DFT results

## HfSe$_6$Ti$_2$ in R$\bar{3}$, no. 148
DFT (PBEsol) results
remark: doubtful: it includes the strain energy of another functional's geometry
enthalpy of formation: -1.16 eV atom⁻¹

## AlCaGaZn$_2$ in I$\bar{4}$m2, no. 119
DFT (PBEsol) results
out-of-plane (c-axis) ρλ product: 12.79 10⁻¹⁶ Ω m²